DFT results

| compound | space group | case | theory | remark | A_iso(¹⁷⁷Hf) [MHz] | axial part (A∥ − A_iso)/2 of the ¹⁷⁷Hf hyperfine tensor [MHz] |
|---|---|---|---|---|---|---|
| monoclinic HfO2 | P21/c | W on Hf's site next to interstitial O, charge +1, spin 1/2, about C1 symmetry, nucleus: Hf with 8 O at 2.02 to 2.48 Å, 2.17 Å from the atom with the most spin | DD-PBE0 on HSE06 geometries | this charge is never the stable one; the isotropic part lacks core polarization | -20.2 | -0.67 |